First-principles data

baddeleyite (ZrO<sub>2</sub>), Sn-for-Zr substitution, charge -1, spin 1/2, about C1 symmetry, nucleus: O with 2 Zr at 2.01 to 2.12 Å and 1 Sn at 2.07 Å, 2.07 Å from the atom with the most spin | r2SCAN on HSE06 geometries (remark: this charge is never the stable one) | ¹⁷O quadrupolar coupling constant C<sub>Q</sub> -2.01 MHz | net spin within the atom's Voronoi cell 0.060 electrons
monoclinic HfO<sub>2</sub>, defect pair of a Sn-for-Hf substitution and a Sn-for-Hf substitution, charge -1, spin 1/2, about C1 symmetry, nucleus: O with 3 Hf at 2.12 to 2.20 Å and 1 Sn at 2.36 Å, 2.36 Å from the atom with the most spin | HSE06 hybrid DFT (remark: this charge is never the stable one; the sign means little, as η is near 1) | ¹⁷O quadrupolar coupling constant C<sub>Q</sub> -0.67 MHz | quadrupole asymmetry parameter 1
β-Ga<sub>2</sub>O<sub>3</sub>, defect pair of an Al-for-Ga substitution and a Li-for-Ga substitution, charge 0, spin 1, on the Ga site with 4 O at a mean 1.84 Å and the Ga site with 6 O at a mean 2.00 Å, about C1 symmetry, nucleus: O with 3 Ga at 1.85 to 1.99 Å, 3.94 Å from the atom with the most spin | r2SCAN on HSE06 geometries | ¹⁷O quadrupolar coupling constant C<sub>Q</sub> 3.00 MHz | net spin within the atom's Voronoi cell 0.153 electrons
rock-salt MgO, defect pair of a Na-for-Mg substitution and a Mg vacancy defect, charge -1, spin 1, about C2v symmetry, nucleus: O with 6 Mg at 2.09 to 2.16 Å, 2.78 Å from the atom with the most spin, mean of 2 alike | r2SCAN on HSE06 geometries | ¹⁷O quadrupolar coupling constant C<sub>Q</sub> -1.31 MHz | net spin within the atom's Voronoi cell 0.077 electrons
HfSiO4 (space group I41/amd), F on O's site next to Ti on Hf's site, charge -1, spin 1, about Cs symmetry, nucleus: O with 1 Si at 1.60 Å, 1 Hf at 2.17 Å and 1 Ti at 2.19 Å, 2.19 Å from the atom with the most spin, mean of 2 alike | r2SCAN on HSE06 geometries | ¹⁷O quadrupolar coupling constant C<sub>Q</sub> -2.58 MHz | net spin within the atom's Voronoi cell 0.024 electrons
ordered Hf<sub>0.5</sub>Zr<sub>0.5</sub>O<sub>2</sub> (space group Pc, No. 7), defect pair of a Mg-for-Hf substitution and a W-for-Hf substitution, polar orthorhombic phase, Hf and Zr in alternate (001) planes, charge -1, spin 1/2, about C1 symmetry, nucleus: O with 1 W at 1.92 Å and 2 Zr at 2.11 to 2.19 Å, 1.92 Å from the atom with the most spin | r2SCAN on HSE06 geometries (remark: the sign means little, as η is near 1) | ¹⁷O quadrupolar coupling constant C<sub>Q</sub> 2.45 MHz
zircon-type ZrSiO<sub>4</sub>, defect pair of a F-for-O substitution and a F-for-O substitution, charge +1, spin 1/2, about C2 symmetry, nucleus: O with 1 Si at 1.63 Å and 2 Zr at 2.16 to 2.24 Å, 2.24 Å from the atom with the most spin, mean of 2 alike | r2SCAN on HSE06 geometries (remark: this charge is never the stable one) | ¹⁷O quadrupolar coupling constant C<sub>Q</sub> -2.83 MHz | net spin within the atom's Voronoi cell 0.006 electrons
wurtzite ZnO, defect pair of an Ag-for-Zn substitution and a Zn vacancy defect, charge +1, spin 1, about C1 symmetry, nucleus: O with 3 Zn at 2.01 Å, with the most spin | r2SCAN on HSE06 geometries (remark: the ground state is unsure) | ¹⁷O quadrupolar coupling constant C<sub>Q</sub> -7.31 MHz | net spin within the atom's Voronoi cell 0.594 electrons
alpha-Al<sub>2</sub>O<sub>3</sub>, defect pair of an Y-for-Al substitution and a Zn-for-Al substitution, charge +2, spin 3/2, about C1 symmetry, nucleus: O with 2 Al at 1.89 to 1.90 Å, 1 Zn at 2.05 Å and 1 Y at 2.12 Å, 2.61 Å from the atom with the most spin | HSE06 hybrid DFT (remark: the ground state is unsure; the sign means little, as η is near 1) | ¹⁷O quadrupolar coupling constant C<sub>Q</sub> 3.42 MHz | quadrupole asymmetry parameter 0.96
hexagonal GeO<sub>2</sub>, Al-for-Ge substitution, charge 0, spin 1/2, about C1 symmetry, nucleus: O with 1 Ge at 1.82 Å and 1 Al at 1.87 Å, with the most spin | r2SCAN on HSE06 geometries (remark: HSE06, which gave the structure, may spread the hole too far) | ¹⁷O quadrupolar coupling constant C<sub>Q</sub> -9.47 MHz | net spin within the atom's Voronoi cell 0.677 electrons